Computed values

MgAg2ZrSe4 (space group I-4), +1.2% equibiaxial strain in (001)
functional: PBEsol
mean atomic volume: 26.7 Å³/atom

CdAs2 (space group I4_122), -1% equibiaxial strain in (110)
functional: r2SCAN
mean atomic volume: 25.1 Å³/atom